r²SCAN with semicore states run on amorphous In-Ga oxide (In:Ga = 1:5), Ga atom (bonded to 4 O at 1.83 to 1.91 Å), defect-free, quenched sample 4 (remark: such values missed their lab check; a learned potential made the glass) finished: C_Q(⁷¹Ga) = -20.1 MHz
DFT (r2SCAN) run on amorphous gallium-zinc oxide (2:1 Ga:Zn), Ga atom (bonded to 4 O; 2.00 Å from the defect) at an O vacancy (charge +2; the missing O was bonded to 2 Ga and 1 Zn; nearest metals Ga at 2.0 Å, Ga at 2.3 Å, Zn at 2.5 Å, Ga at 3.1 Å and Ga at 3.4 Å) (remark: such values missed their lab check; a learned potential made the glass; includes a lasting rearrangement of the glass) finished: C_Q(⁷¹Ga) = 21.3 MHz, quadrupolar asymmetry parameter ηQ = 0.76
DFT (r2SCAN) run on amorphous gallium-zinc oxide (5:1 Ga:Zn), Ga atom (bonded to 5 O; 2.10 Å from the defect) at an O vacancy (charge 0; the missing O was bonded to 3 Ga; nearest metals Ga at 1.6 Å, Ga at 1.7 Å, Ga at 2.1 Å, Zn at 2.8 Å and Ga at 3.0 Å) (remark: such values missed their lab check; a learned potential made the glass) finished: C_Q(⁷¹Ga) = 9.6 MHz, quadrupolar asymmetry parameter ηQ = 0.49
HSE06 on r²SCAN geometries run on amorphous indium-gallium oxide (1:2 In:Ga), Ga atom (bonded to 4 O; 2.60 Å from the defect) at an O vacancy (charge +2; the missing O was bonded to 1 In and 2 Ga; nearest metals Ga at 1.8 Å, In at 2.1 Å, Ga at 2.6 Å, Ga at 3.2 Å and In at 3.3 Å) (remark: such values missed their lab check; a learned potential made the glass; includes a lasting rearrangement of the glass) finished: C_Q(⁷¹Ga) = 34.2 MHz
HSE06 on r²SCAN geometries run on amorphous InGaZnO_x (In/Ga/Zn molar ratio 1/4/1), Ga atom (bonded to 4 O; 3.91 Å from the defect) at interstitial H (charge -1; as H on metal; nearest metals Ga at 1.7 Å, Zn at 1.8 Å, Ga at 2.8 Å, Ga at 3.0 Å and Ga at 3.1 Å) (remark: such values missed their lab check; a learned potential made the glass; usually not the lowest form at this charge; the sign means little, as η is near 1) finished: C_Q(⁷¹Ga) = -9.1 MHz